LDA predicts that YScGa2 (space group Amm2) has a density of states within about 0.2 eV of the Fermi level of 0.851 states/eV per atom and a mean Fermi velocity of 2.748 10⁵ m/s.

WC gives HfTaAlC (space group P-6m2) (fixed TiTaAlC cell) a density of states within about 0.2 eV of the Fermi level of 0.304 states/eV per atom.

WC gives Sr2Cu (space group Pnnm) (fixed Sr2Au cell) a density of states within about 0.2 eV of the Fermi level of 0.658 states/eV per atom.

optB88-vdW predicts that Au2Cu (space group Immm) (fixed Au2Ag cell) has a density of states within about 0.2 eV of the Fermi level of 0.298 states/eV per atom and a mean Fermi velocity of 10.88 10⁵ m/s.

PBEsol gives Zr3VCN (space group Imm2) (on the lattice of Ti3VCN) a density of states within about 0.2 eV of the Fermi level of 0.519 states/eV per atom.

AM05 predicts that NbPt3 (space group Pm-3m) has a density of states within about 0.2 eV of the Fermi level of 1.345 states/eV per atom and a mean Fermi velocity of 2.552 10⁵ m/s.

LDA gives PtGe2 (space group Pnnm) ((001) in-plane biaxial strain of +2%) a density of states within about 0.2 eV of the Fermi level of 0.384 states/eV per atom.

LDA gives hexagonal close-packed Ru (-1.5% [0001] uniaxial strain) a density of states within about 0.2 eV of the Fermi level of 0.750 states/eV per atom, a mean Fermi velocity of 6.848 10⁵ m/s and a uniaxial stress, positive in tension of -9.438 GPa.

LDA predicts that InGaAsSb (space group R3m) has a density of states within about 0.2 eV of the Fermi level of 0.114 states/eV per atom.

PBEsol+SOC predicts that MnPdNi4 (space group F-43m) has a density of states within about 0.2 eV of the Fermi level of 1.242 states/eV per atom, a largest spin moment on one atom of 3.627 μB and a largest orbital moment on one atom, in size of 0.027 μB.

WC predicts that VSn (space group P6/mmm) has a density of states within about 0.2 eV of the Fermi level of 0.871 states/eV per atom.

LDA predicts that TiPdCu2 (space group Pmmn) (fixed TiPdAu2 cell) has a density of states within about 0.2 eV of the Fermi level of 0.736 states/eV per atom.

r2SCAN predicts that TiAgZnIn (space group P4mm) has a density of states within about 0.2 eV of the Fermi level of 0.522 states/eV per atom, a mean Fermi velocity of 4.217 10⁵ m/s, a Drude plasma energy (mean over directions) of 4.132 eV, a Drude plasma energy (in the basal plane) of 4.182 eV, a Drude plasma energy (along c) of 4.031 eV and a resistivity times mean free path, ρλ (mean over directions) of 14.67 10⁻¹⁶ Ω m².

AM05 gives MgYAu2Hg2 (space group P-3m1) a density of states within about 0.2 eV of the Fermi level of 0.465 states/eV per atom.

r2SCAN+rVV10+SOC predicts that ScHfZr3 (space group Cm) ((001) in-plane biaxial strain of +1.6%) has a density of states within about 0.2 eV of the Fermi level of 1.435 states/eV per atom.

rMS-RPBEl gives NiAs-type SnCu (strained +4.5% in shear between [0001] and [11-20]) a density of states within about 0.2 eV of the Fermi level of 0.331 states/eV per atom, a mean Fermi velocity of 11.46 10⁵ m/s, an energy relative to the unstrained cell of 6.131 meV/atom and a shear stress of 2.394 GPa.